{"compound": "monoclinic ZrO2", "system": "O-site C paired with Zr-site Mg, charge 0, spin 1, on the O site with 3 Zr at a mean 2.09 Å, about C1 symmetry, nucleus: O with 4 Zr at 2.11 to 2.32 Å, 2.61 Å from the atom with the most spin", "method": "r2SCAN on HSE06 geometries", "remark": "in a test radical the isotropic part was over 25% off the all-electron value", "¹⁷O isotropic hyperfine coupling constant [MHz]": -14.6, "¹⁷O anisotropic HFCC A_aniso (A∥ = A_iso + 2A_aniso) [MHz]": -3.23}
{"compound": "ZB GaAs", "system": "Ga-site Be paired with As-site Te, charge 0, atom: Be with 3 As at 2.26 Å and 1 Te at 2.51 Å, part of the defect", "method": "DFT (r2SCAN)", "ground-state Bader charge of Be [e]": 1.54}
{"compound": "bilayer of GaSe-type Ga2SSe (S-Ga-Ga-Se from the bottom) on H-MoTe2 with its upper layer shifted 5/6 of the cell's long diagonal from AbA AccA stacking", "system": "sites lettered from the bottom, anions in capitals, strained to a common lattice, AbA BaaB is at 1/3", "method": "r2SCAN+rVV10", "remark": "not checked against measurements", "energy relative to AbA BaaB stacking [meV per unit cell]": 47.87, "perpendicular distance between facing atomic planes of neighbouring layers [Å]": 3.773, "electrostatic potential jump from the vacuum below to the vacuum above [mV]": 247.0}
{"compound": "reaction Si2H6* → 2 SiH3* on Si-terminated CoSi2(111) precovered with 2.7 (Cp) per nm²", "system": "1.49 nm² surface supercell", "method": "rev-vdW-DF2", "remark": "this method missed its lab check on clean surfaces' barriers; the barrier may be far too high, as the path may not begin at the reactant's lowest pose; the layer rearranges into a higher form than its reference, and a lower one may exist; the search may have missed a lower arrangement of the layer", "activation energy from the adsorbed reactant [eV]": 1.62, "reverse barrier height, Eb,rev, from products at infinite separation on the surface [eV]": 2.49, "Ea,app (from the gas-phase reactant) [eV]": 1.25}
{"compound": "reaction Rh(EtCp)(cod)* → Rh(cyclo[CH2CH2CHCHCH2CHCHCH])(EtCp)* + H* on Rh(211) precovered with 1.1 (EtCp) per nm²", "system": "1.78 nm² cell, cod: 1,5-cyclooctadiene", "method": "optB88-vdW//rev-vdW-DF2", "remark": "the same calculation in rev-vdW-DF2 missed its lab check on clean surfaces' barriers; an adsorbate's ring lies on the surface, and has nearly left its metal", "activation energy from the adsorbed reactant [eV]": 1.05}
{"compound": "Ge4Se3S", "space_group": "P-1", "system": "N on S's site, an ordered alloy", "method": "hybrid DFT (HSE06)", "remark": "a lower state may be missing; not checked against measurements", "(-/0) charge transition level above the VBM [eV]": 0.14, "(-/0) charge transition level below the CBM [eV]": 1.32}
{"compound": "amorphous phase of In-Ga-Zn-O with 5:1:6 cation stoichiometry", "system": "O atom (bonded to 2 In and 1 Zn; 3.64 Å from the defect) at an O vacancy (charge 0; the missing O was bonded to 3 In and 1 Zn; nearest metals Zn at 1.6 Å, In at 2.1 Å, In at 2.3 Å, In at 2.8 Å and In at 2.9 Å)", "method": "DFT (r2SCAN)", "remark": "not checked against measurements; a learned potential made the glass; with the core hole its sign may differ", "initial-state O 1s core-level shift (CLS) from the mean O binding energy in the defect-free film [eV]": -0.36, "initial-state O 1s core-level binding energy shift relative to the same atom in the defect-free structure [eV]": -0.07}
{"compound": "hydroxylated α-Al2O3(0001) slab carrying 15.3 bridging OH groups per square nanometre", "system": "reaction O-H* + (O)2Zr(NMe2)2* → (O)3Zr(NMe2)* + HNMe2 (later ligand exchange; following O-H* + Zr(NMe2)4 → O-Zr(NMe2)3* + HNMe2 and then O-H* + O-Zr(NMe2)3* → (O)2Zr(NMe2)2* + HNMe2; the grafted Zr is bonded to two O and one OH of the surface), 1.37 nm² surface cell", "method": "RPBE//r2SCAN+rVV10", "remark": "r2SCAN+rVV10 missed its lab check on barriers", "Ea [eV]": 0.09, "reverse activation energy relative to the adsorbed products [eV]": 0.98, "overall barrier for reaction and desorption, taken as the largest uphill energy difference from any earlier to any later state [eV]": 0.09}
{"compound": "S in-diffusion at the Al-terminated (110) surface of γ-TiAl", "system": "indices of the four-atom cell, 1.5 S atoms/nm², from its most stable site on the surface to that up to 2.15 Å deep", "method": "r2SCAN+rVV10 + harmonic transition-state theory on rescaled rev-vdW-DF2 geometries and vibrations", "remark": "not checked against measurements; the slab may have a lower magnetic state; the saddle leads to a state with a displaced host atom", "log₁₀(k/s⁻¹) at 200 °C": -23.7, "log₁₀(k/s⁻¹) at 300 °C": -17.4, "log₁₀(k/s⁻¹) at 400 °C": -13.0}
{"compound": "the reaction HCHO* → CH2* + O* on Mo(110) precovered with 1.1 PhMe per nm²", "system": "1.75 nm² cell", "method": "RPBE//rev-vdW-DF2", "remark": "any barrier to entering the layer is left out", "Ea,app (from the gas-phase reactant) [eV]": -1.15}
{"compound": "O vacancy near the interface of HfO2/SiO2 on Si(001) (model 2)", "system": "1.0 Å into the amorphous SiO2 from interface 3, the second interface of SiO2 with HfO2, at a site bonded to 2 Si, Fermi level at the VBM of Si, against O2 molecules", "method": "hybrid DFT (HSE06)", "remark": "one site in one model; not converged with the cell's size; not checked against measurements", "formation energy, charge state +2 [eV]": 5.97}
{"compound": "4H-SiC", "system": "Si-site Be paired with C-site S, 4H polytype, charge +1, spin 1/2, on the hexagonal site of Si and the quasi-cubic site of C, about C1 symmetry, nucleus: C with 3 Si at 1.87 Å and 1 Be at 2.08 Å, with the most spin", "method": "PBEsol on HSE06 geometries", "isotropic ¹³C hyperfine coupling constant [MHz]": 22.9, "dipolar part of the ¹³C hyperfine interaction, (A∥ − A_iso)/2 [MHz]": 25.9, "Voronoi atomic spin population ρ [electrons]": 0.275}
{"compound": "amorphous In-Ga-Zn oxide (In:Ga:Zn = 1:2:1)", "system": "O atom (neighbours Ga at 1.77 Å (which has 3 O), Zn at 1.98 Å (4 O), In at 2.10 Å (5 O); 3.03 Å from the defect) at an O vacancy (charge 0; the missing O was bonded to 1 In and 2 Ga; nearest metals Ga at 1.6 Å, In at 1.9 Å, Ga at 2.4 Å, Zn at 2.8 Å and In at 3.6 Å)", "method": "HSE06 ΔSCF on r2SCAN geometries", "remark": "not checked against measurements; a learned potential made the glass", "O 1s XPS binding energy shift vs. the mean over O atoms in the defect-free film [eV]": 0.10}
{"compound": "CrF3(01-12) at its fivefold site", "system": "reaction Cr* + 3 F* + Sn(acac)2(g) → Cr vacancy + CrF2(acac)(g) + SnF(acac)(g) at a top Cr atom (originally bonded to 5 F), 1.27 nm² cell", "method": "rev-vdW-DF2//r2SCAN+rVV10", "remark": "r2SCAN+rVV10 missed its lab check on which materials etch; includes a rearrangement of the surface; its electronic state is in doubt", "overall ΔE per removed atom [eV]": 4.08}
{"compound": "polar orthorhombic (Pca21) ZrO2 with N on 1.56% of the anion sites and H on 1.56% of the anion sites", "system": "stress-free, Zr32O62NH cell, single domain, axis 1 the long one and 3 along the polarization as counted from fluorite", "method": "hybrid DFT (HSE06)", "remark": "not checked against measurements", "stiffness coefficient C44 [GPa]": 87, "stiffness coefficient C55 [GPa]": 83, "stiffness coefficient C66 [GPa]": 119}
{"compound": "InAl3As4", "space_group": "P-43m", "system": "Na interstitial, alloy with an ordered atomic arrangement", "method": "r2SCAN with HSE06 band edges", "remark": "a lower state may be missing", "most positive thermodynamically stable charge state [e]": 1, "q_min (lowest stable charge state) [e]": 0.00}